Computed values

We ran r2SCAN with HSE06 band edges on scandium on the zirconium site in orthorhombic perovskite ZrPbO3 (Pbam, #55) (growth conditions chosen to minimise the dopant's formation energy, chemical potentials of -8.01 eV (Sc) and -9.04 eV (Zr) referenced to the elements) (remark: not checked against measurements) and found that its formation energy at the VBM for charge state -1 is 1.63 eV and its formation energy for E_F in the middle of the band gap is -0.30 eV.
When erbium on the gallium site in cubic ordered Ga0.25Al0.75P (P-43m, #215) (ordered alloy, under the most favorable growth conditions for the defect, Δμ_Er = -2.61 eV and Δμ_Ga = 0 eV relative to the elemental phases) is calculated with r2SCAN with HSE06 band edges (remark: the defect may not keep this charge in a larger cell; the guest's 4f shell is frozen; not checked against measurements), the formation energy at the VBM for charge state +1 is 2.55 eV and the formation energy at the VBM for charge state -1 is 4.89 eV.
We ran HSE06 on P on Mg's site in MgZn3Se4 (P-43m) (an ordered alloy, with the pure elements as reservoirs) (remark: not checked against measurements) and found that its formation energy at the VBM for charge state -1 is 7.30 eV.
When iron at an interstitial site in YAG (Al5Y3O12) (Ia-3d, #230) (best-case growth conditions for incorporation, μ_Fe = 0 eV with the elemental standard state as zero) is calculated with r2SCAN with HSE06 band edges (remark: a lower state may be missing; the defect may not keep this charge in a larger cell; an unsure finite-size correction; not checked against measurements), the formation energy at the VBM for charge state +5 is -4.89 eV.
When lithium on the antimony site in monoclinic BiSbTe3 (P2/m, #10) (ordered alloy, under the most favorable growth conditions for the defect, Δμ_Li = -1.77 eV and Δμ_Sb = -0.33 eV relative to the elemental phases) is calculated with r2SCAN+rVV10 with HSE06 band edges (remark: an unsure finite-size correction; not checked against measurements), the formation energy at the VBM for charge state -2 is 0.64 eV and the formation energy for E_F in the middle of the band gap is 0.04 eV.
When manganese at an interstitial site in rocksalt PbSe (best-case growth conditions for incorporation, μ_Mn = -0.66 eV with the elemental standard state as zero) is calculated with r2SCAN+rVV10 with HSE06 band edges (remark: a lower state may be missing; not checked against measurements), the formation energy at the VBM for charge state +2 is -0.01 eV and the formation energy for E_F in the middle of the band gap is 0.71 eV.
We ran r2SCAN+rVV10 with HSE06 band edges on K on Bi's site in rhombohedral Bi2Te3 (R-3m) (in the growth that favours it most, with chemical potentials relative to the elements of -2.24 eV for K and -0.67 eV for Bi) (remark: not checked against measurements) and found that its formation energy at the VBM for charge state 0 is 1.52 eV, its formation energy at the VBM for charge state -2 is 1.60 eV and its formation energy for E_F in the middle of the band gap is 0.76 eV.
We ran r2SCAN+rVV10 with HSE06 band edges on interstitial Ti in GaAlSb2 (P-4m2) (an ordered alloy, in the growth that favours it most, with chemical potentials relative to the elements of -1.04 eV for Ti) (remark: a lower state may be missing; the defect may not keep this charge in a larger cell; not checked against measurements) and found that its formation energy at the VBM for charge state +3 is 1.73 eV.
When interstitial Ru in ZrSiO4 (I41/amd) (in the growth that favours it most, with chemical potentials relative to the elements of 0 eV for Ru) is calculated with r2SCAN with HSE06 band edges (remark: a lower state may be missing; an unsure finite-size correction; not checked against measurements), the formation energy at the VBM for charge state +5 is -4.39 eV, the formation energy at the VBM for charge state +4 is -4.02 eV and the formation energy at the VBM for charge state +3 is -3.44 eV.
We ran r2SCAN+rVV10 with HSE06 band edges on nickel at an interstitial site in galena (PbS) (best-case growth conditions for incorporation, μ_Ni = -0.01 eV with the elemental standard state as zero) (remark: a lower state may be missing; not checked against measurements) and found that its formation energy at the VBM for charge state +2 is 0.94 eV, its formation energy at the VBM for charge state +1 is 0.95 eV, its formation energy at the VBM for charge state 0 is 1.30 eV and its formation energy for E_F in the middle of the band gap is 1.30 eV.
We ran r2SCAN with HSE06 band edges + a hydrogenic model with r2SCAN's band mass on lithium at an interstitial site in cubic ordered In0.25Al0.75P (P-43m, #215) (ordered alloy, under the most favorable growth conditions for the defect, Δμ_Li = -0.98 eV relative to the elemental phase) (remark: a lower state may be missing; not checked against measurements) and found that its formation energy at the VBM for charge state 0 is 1.54 eV.
When interstitial Fe in Al8SbAs7 (F-43m) (an ordered alloy, in the growth that favours it most, with chemical potentials relative to the elements of -0.07 eV for Fe) is calculated with r2SCAN with HSE06 band edges (remark: a lower state may be missing; not checked against measurements), the formation energy at the VBM for charge state +2 is 1.01 eV, the formation energy at the VBM for charge state +1 is 1.15 eV, the formation energy at the VBM for charge state 0 is 2.39 eV, the formation energy at the VBM for charge state -1 is 4.79 eV, the formation energy at the VBM for charge state -2 is 6.47 eV and the formation energy for E_F in the middle of the band gap is 1.98 eV.
We ran HSE06 on boron on the gallium site in monoclinic ordered Ga0.125Al0.875N (Cm, #8) (ordered alloy, chemical potentials referenced to the elemental phases) (remark: not checked against measurements) and found that its formation energy at the VBM for charge state +1 is 0.05 eV.
When calcium on the arsenic site in monoclinic As2Se3 (C2/m, #12) (4i Wyckoff site, 6 Se neighbours, mean distance 2.68 Å, most favourable growth conditions, Δμ_Ca = -4.65 eV and Δμ_As = -0.31 eV relative to the elemental phases) is calculated with r2SCAN+rVV10 with HSE06 band edges (remark: a lower state may be missing; not checked against measurements), the formation energy at the VBM for charge state +1 is 1.41 eV.
When argon at an interstitial site in orthorhombic Sb2Se3 (best-case growth conditions for incorporation, μ_Ar = 0 eV with the elemental standard state as zero) is calculated with r2SCAN+rVV10 with HSE06 band edges (remark: a lower state may be missing; the guest may have taken a host atom's site; not converged with the cell's size; not checked against measurements), the formation energy at the VBM for charge state +2 is 0.69 eV.
When Mn on In's site in In3AlAs4 (P-43m) (an ordered alloy, in the growth that favours it most, with chemical potentials relative to the elements of -1.04 eV for Mn and -0.72 eV for In) is calculated with r2SCAN+rVV10 with HSE06 band edges (remark: not checked against measurements), the formation energy at the VBM for charge state +1 is 1.26 eV, the formation energy at the VBM for charge state -1 is 1.42 eV and the formation energy for E_F in the middle of the band gap is 0.90 eV.
We ran r2SCAN with HSE06 band edges on B on P's site in Ga3AlP4 (P-43m) (an ordered alloy, in the growth that favours it most, with chemical potentials relative to the elements of -0.2 eV for B and -1.05 eV for P) (remark: not converged with the cell's size; not checked against measurements) and found that its formation energy at the VBM for charge state 0 is 3.24 eV.
We ran r2SCAN with HSE06 band edges on Se on O's site in alpha-quartz GeO2 (P3121) (in the growth that favours it most, with chemical potentials relative to the elements of -0.47 eV for Se and -2.64 eV for O) (remark: an unsure finite-size correction; not checked against measurements) and found that its formation energy at the VBM for charge state +3 is -3.76 eV.
We ran r2SCAN+rVV10 with HSE06 band edges on vanadium on the magnesium site in cubic ordered Mg0.75Cd0.25Te (P-43m, #215) (ordered alloy, under the most favorable growth conditions for the defect, Δμ_V = -0.25 eV and Δμ_Mg = -1.02 eV relative to the elemental phases) (remark: not converged with the cell's size; not checked against measurements) and found that its formation energy at the VBM for charge state +2 is 0.17 eV.
When silver at an interstitial site in corundum-type Ga2O3 (best-case growth conditions for incorporation, μ_Ag = 0 eV with the elemental standard state as zero) is calculated with r2SCAN with HSE06 band edges (remark: a lower state may be missing; an unsure finite-size correction; not checked against measurements), the formation energy at the VBM for charge state +4 is -1.21 eV and the formation energy at the VBM for charge state +3 is -0.54 eV.
When interstitial Na in stibnite Sb2S3 (Pnma) (in the growth that favours it most, with chemical potentials relative to the elements of -2.19 eV for Na) is calculated with r2SCAN+rVV10 with HSE06 band edges (remark: a lower state may be missing; not checked against measurements), the formation energy at the VBM for charge state +1 is -0.04 eV and the formation energy for E_F in the middle of the band gap is 0.87 eV.
We ran r2SCAN with HSE06 band edges on silicon on the oxygen site in tetragonal HfO2 (P4_2/nmc, #137) (growth conditions chosen to minimise the dopant's formation energy, chemical potentials of 0 eV (Si) and -4.77 eV (O) referenced to the elements) (remark: not checked against measurements) and found that its formation energy at the VBM for charge state +1 is 1.96 eV and its formation energy at the VBM for charge state 0 is 6.13 eV.
When lithium on the aluminum site in cubic ordered AlSb0.75As0.25 (P-43m, #215) (ordered alloy, chemical potentials referenced to the elemental phases) is calculated with HSE06 (remark: not converged with the cell's size; not checked against measurements), the formation energy at the VBM for charge state 0 is 1.79 eV.
When manganese on the zinc site in orthorhombic ordered Mg0.5Zn0.5O (Pmc2_1, #26) (ordered alloy, under the most favorable growth conditions for the defect, Δμ_Mn = -0.68 eV and Δμ_Zn = 0 eV relative to the elemental phases) is calculated with r2SCAN with HSE06 band edges (remark: the host itself is unstable; the chemical potentials are unsure; the defect may not keep this charge in a larger cell; an unsure finite-size correction; not checked against measurements), the formation energy at the VBM for charge state +3 is -2.55 eV.
When cobalt on the yttrium site in trigonal YOF (growth conditions chosen to minimise the dopant's formation energy, chemical potentials of -1.77 eV (Co) and -8.27 eV (Y) referenced to the elements) is calculated with r2SCAN with HSE06 band edges (remark: not checked against measurements), the formation energy at the VBM for charge state +1 is 0.21 eV, the formation energy at the VBM for charge state 0 is 1.81 eV, the formation energy at the VBM for charge state -1 is 4.62 eV, the formation energy at the VBM for charge state -2 is 9.75 eV, the formation energy at the VBM for charge state -3 is 15.93 eV and the formation energy for E_F in the middle of the band gap is 1.30 eV.
We ran r2SCAN with HSE06 band edges on phosphorus at an interstitial site in rhombohedral TiBaO3 (best-case growth conditions for incorporation, μ_P = -0.31 eV with the elemental standard state as zero) (remark: a lower state may be missing; an unsure finite-size correction; not checked against measurements) and found that its formation energy at the VBM for charge state +5 is -7.77 eV.
We ran HSE06 on iodine on the selenium site in 2H-MoSe2 (μ_i = μ_i(pure element) for every species) (remark: not converged with the cell's size; not checked against measurements) and found that its formation energy at the VBM for charge state 0 is 2.05 eV.
When lithium on the arsenic site in α-As2Te3 (C2/m, #12) (4i Wyckoff site, 3 Te neighbours, mean distance 2.67 Å, most favourable growth conditions, Δμ_Li = -1.77 eV and Δμ_As = -0.02 eV relative to the elemental phases) is calculated with r2SCAN+rVV10 with HSE06 band edges (remark: not checked against measurements), the formation energy at the VBM for charge state 0 is 1.02 eV, the formation energy at the VBM for charge state -2 is 1.31 eV and the formation energy for E_F in the middle of the band gap is 0.55 eV.
We ran r2SCAN with HSE06 band edges on gold on the aluminum site in monoclinic Al3YN4 (Cm, #8) (ordered alloy structure, 2a position with 4 bonds to N averaging 1.96 Å in the host, growth conditions minimizing the defect formation energy, μ − μ(element) = -0.05 eV for Au and -2.23 eV for Al) (remark: the host itself is unstable; the chemical potentials are unsure; an unsure finite-size correction; not checked against measurements) and found that its formation energy at the VBM for charge state +4 is 1.96 eV, its formation energy at the VBM for charge state +3 is 2.22 eV and its formation energy at the VBM for charge state -4 is 15.15 eV.
When iron at an interstitial site in orthorhombic Ta3N5 (Cmcm, #63) (best-case growth conditions for incorporation, μ_Fe = 0 eV with the elemental standard state as zero) is calculated with r2SCAN with HSE06 band edges (remark: a lower state may be missing; not checked against measurements), the formation energy at the VBM for charge state +4 is -3.57 eV, the formation energy at the VBM for charge state +3 is -2.95 eV, the formation energy at the VBM for charge state +2 is -2.20 eV, the formation energy at the VBM for charge state +1 is -0.72 eV, the formation energy at the VBM for charge state 0 is 1.35 eV and the formation energy at the VBM for charge state -2 is 6.78 eV.
We ran r2SCAN+rVV10 with HSE06 band edges on Sb on Bi's site in rhombohedral Bi2Se3 (R-3m) (in the growth that favours it most, with chemical potentials relative to the elements of 0 eV for Sb and -0.37 eV for Bi) (remark: not checked against measurements) and found that its formation energy at the VBM for charge state 0 is 0.04 eV and its formation energy for E_F in the middle of the band gap is 0.04 eV.
We ran r2SCAN with HSE06 band edges on argon at an interstitial site in monoclinic Al7BN8 (Cm, #8) (ordered alloy, under the most favorable growth conditions for the defect, Δμ_Ar = 0 eV relative to the elemental phase) (remark: a lower state may be missing; not checked against measurements) and found that its formation energy at the VBM for charge state 0 is 8.09 eV, its formation energy at the VBM for charge state -1 is 11.92 eV, its formation energy at the VBM for charge state -2 is 16.11 eV and its formation energy for E_F in the middle of the band gap is 8.09 eV.